First-principles data

| Crystal | Symmetry | Method | Result |
|---|---|---|---|
| AgIn3Bi2 | Cmcm | r²SCAN+rVV10 | unscreened Drude plasma energy 5.15 eV; lowest bare plasma energy over all polarisations 4.27 eV; energy of the lowest-lying plasmon 11.12 eV; −ε′/ε″ (633 nm) 0.63; absorptance averaged over the solar spectrum in the opaque limit 25 %; daylight transmission at 10 nm thickness 11 % |
| BaGeIn | P3m1 | r²SCAN | unscreened Drude plasma energy 3.37 eV; lowest bare plasma energy over all polarisations 3.30 eV; energy of the lowest-lying plasmon 10.67 eV; onset of interband transitions 0.50 eV; absorptance averaged over the solar spectrum in the opaque limit 58 %; daylight transmission at 10 nm thickness 33 % |